Task: estimate the r²SCAN result for ScPd6In (P4/mmm).
Answer: resistivity times mean free path along worst axis 15.6 ×10⁻¹⁶ Ω m²

Q: What does r²SCAN give for Co3NiAs4 (Pm)?
A: The resistivity times mean free path along worst axis is 24.5 ×10⁻¹⁶ Ω m² and the spin polarisation of current is 52 %.

Task: estimate the r²SCAN result for MnPt12Cu3 (P4/mmm).
Answer: resistivity times mean free path along worst axis 9.24 ×10⁻¹⁶ Ω m² and spin polarisation of current 9 %

Q: What does r²SCAN give for EuTeO4 (P2)?
A: The resistivity times mean free path along worst axis is 464 ×10⁻¹⁶ Ω m² and the spin polarisation of current is 100 %.

Q: What does r²SCAN give for Ca3NiAu (C2/m)?
A: The resistivity times mean free path along worst axis is 31.5 ×10⁻¹⁶ Ω m².

Task: estimate the r²SCAN result for Hf2ZrS (Cmcm).
Answer: resistivity times mean free path along worst axis 29.8 ×10⁻¹⁶ Ω m²

Q: What does r²SCAN give for Mg3Ag7In2 (I4/mmm)?
A: The resistivity times mean free path along worst axis is 14.9 ×10⁻¹⁶ Ω m².

Task: estimate the r²SCAN result for NdAu2Al2 (P4/nmm).
Answer: resistivity times mean free path along worst axis 19.5 ×10⁻¹⁶ Ω m²

Task: estimate the r²SCAN result for RhIr2Pt2 (C2/m).
Answer: resistivity times mean free path along worst axis 6.06 ×10⁻¹⁶ Ω m²

Q: What does r²SCAN give for MgHf3Co8 (P3m1)?
A: The resistivity times mean free path along worst axis is 15.1 ×10⁻¹⁶ Ω m² and the spin polarisation of current is 36 %.

Task: estimate the r²SCAN result for Rh2Ir3S8 (C2/m).
Answer: resistivity times mean free path along worst axis 61.2 ×10⁻¹⁶ Ω m²

Q: What does r²SCAN give for V3Ir2Pt (P4/mmm)?
A: The resistivity times mean free path along worst axis is 13.7 ×10⁻¹⁶ Ω m².

Q: What does r²SCAN give for Mg5Pd4Zn (P4/mmm)?
A: The resistivity times mean free path along worst axis is 15.6 ×10⁻¹⁶ Ω m².

Task: estimate the r²SCAN result for Nb6NiSn2 (P-62m).
Answer: resistivity times mean free path along worst axis 40.2 ×10⁻¹⁶ Ω m²

Q: What does r²SCAN give for BaMg2Au4Zn (R-3m)?
A: The resistivity times mean free path along worst axis is 38.5 ×10⁻¹⁶ Ω m².

Q: What does r²SCAN give for SrRhZn3 (C2/m)?
A: The resistivity times mean free path along worst axis is 44.6 ×10⁻¹⁶ Ω m².

Task: estimate the r²SCAN result for NbW3Mo4 (Pmmm).
Answer: resistivity times mean free path along worst axis 8.93 ×10⁻¹⁶ Ω m²

Q: What does r²SCAN give for Y4Ni2AlGe4 (C2/m)?
A: The resistivity times mean free path along worst axis is 38.1 ×10⁻¹⁶ Ω m².

Q: What does r²SCAN give for TiIrPdZn (I-4m2)?
A: The resistivity times mean free path along worst axis is 58.6 ×10⁻¹⁶ Ω m².

Task: estimate the r²SCAN result for Sr3Pd7B2 (R-3m).
Answer: resistivity times mean free path along worst axis 48.2 ×10⁻¹⁶ Ω m²

Q: What does r²SCAN give for Ca8SnGe2 (C2/m)?
A: The resistivity times mean free path along worst axis is 102 ×10⁻¹⁶ Ω m² and the spin polarisation of current is 13 %.

Q: What does r²SCAN give for NbV5Sb2 (P-4m2)?
A: The resistivity times mean free path along worst axis is 36.6 ×10⁻¹⁶ Ω m².

Task: estimate the r²SCAN result for V3Co3Ga2 (R3m).
Answer: resistivity times mean free path along worst axis 607 ×10⁻¹⁶ Ω m²

Q: What does r²SCAN give for ordered ZrAs0.75P0.25 (R-3m)?
A: The resistivity times mean free path along worst axis is 29.6 ×10⁻¹⁶ Ω m².

Task: estimate the r²SCAN result for Hf5Sn3 (P63/mcm).
Answer: resistivity times mean free path along worst axis 36.5 ×10⁻¹⁶ Ω m²

Q: What does r²SCAN give for Y4GaCTe (Cmcm)?
A: The resistivity times mean free path along worst axis is 39.3 ×10⁻¹⁶ Ω m².

Task: estimate the r²SCAN result for PtAu2Zn2 (Cmmm).
Answer: resistivity times mean free path along worst axis 15.3 ×10⁻¹⁶ Ω m²

Task: estimate the r²SCAN result for Mn2Si (I4/mmm).
Answer: resistivity times mean free path along worst axis 69.6 ×10⁻¹⁶ Ω m²

Q: What does r²SCAN give for SrAg3Al2 (Pnma)?
A: The resistivity times mean free path along worst axis is 25.7 ×10⁻¹⁶ Ω m².

Task: estimate the r²SCAN result for HfRhPt4 (C2/m).
Answer: resistivity times mean free path along worst axis 14.4 ×10⁻¹⁶ Ω m²

Task: estimate the r²SCAN+rVV10 result for Y6P2Te3S (C2/m).
Answer: resistivity times mean free path along worst axis 48.1 ×10⁻¹⁶ Ω m²

Task: estimate the r²SCAN result for Fe2AlSi (P4/mmm).
Answer: resistivity times mean free path along worst axis 10.0 ×10⁻¹⁶ Ω m² and spin polarisation of current -16 %